First-principles data

rev-vdW-DF2 run on SiF3CH3 on the Si-terminated ZrSi2(021) surface (axes c < a < b) finished: length of the C–H bond in the adsorbed state = 1.10 Å, length of the C–Si bond in the adsorbed state = 1.83 Å, maximum Si-F bond length within the adsorbate = 1.60 Å
rev-vdW-DF2 run on Al(C2H5)3 adsorbed on Al/Ru-terminated RuAl(110) finished: length of the C–H bond in the adsorbed state = 1.14 Å